DFT results

Compound & Case & Method & Remark & Isotropic ⁶⁹Ga hyperfine coupling a [MHz] & Axial ⁶⁹Ga hyperfine coupling b (A∥ = a + 2b) [MHz] \\
\hline
β-Ga2O3 & Zn-Ge pair (Zn_Ga–Ge_Ga), charge +1, spin 1/2, on the Ga site with 4 O at a mean 1.84 Å and the Ga site with 4 O at a mean 1.84 Å, about C1 symmetry, nucleus: Ga with 4 O at 1.83 to 1.87 Å, 3.27 Å from the atom with the most spin & DD-PBE0 on HSE06 geometries & the isotropic part lacks core polarization & -27.0 & 0.48 \\
GaN & Ca-As pair (Ca_Ga–As_N), charge 0, spin 1/2, about C3v symmetry, nucleus: Ga with 4 N at 1.92 to 2.02 Å, 5.06 Å from the atom with the most spin, mean of 3 alike & r2SCAN on HSE06 geometries & the isotropic part lacks core polarization; in a test radical the isotropic part was over 25% off the all-electron value & -5.62 & 1.28 \\